Computed values

CoCrO5P (C2/c, #15) | r2SCAN+U | heat of formation -2.21 eV per atom
FeLu2S4 (Fd-3m, #227) | DFT-r2SCAN | heat of formation -1.77 eV per atom